According to HISS, the (100) face of RuIn3 in Pnma (film thickness 3.6 Å) (remark: doubtful: it includes the strain energy of another functional's geometry) has a specific surface energy of 0.91 J m⁻².

At the r2SCAN level, the (010) surface of LuYO4 in Cm (7.3 Å film) shows a specific surface energy of 1.52 J m⁻².

At the r2SCAN level, the (11-20) surface of V3Cr4 in R3m (6.1 Å film) shows a specific surface energy of 3.33 J m⁻².

According to BEEF-vdW, the (110) face of MgRuCoSi in F-43m (film thickness 12.3 Å) (remark: doubtful: it includes the strain energy of another functional's geometry) has a specific surface energy of 1.75 J m⁻².